First-principles data

With HSE06, we obtain for Cd2Ag2K2SeS3 [No. 1] (remark: doubtful: it includes the strain energy of another functional's geometry) an enthalpy of mixing ΔH_mix from the P2/c end members KAgCdSe2 and KAgCdS2 of 1.206 meV per atom.